Computed values

FeRu [No. 123] by PBEsol (remark: doubtful) → enthalpy of mixing ΔH_mix with respect to pure Fm3̄m ruthenium and Fm3̄m iron 47.38 meV/atom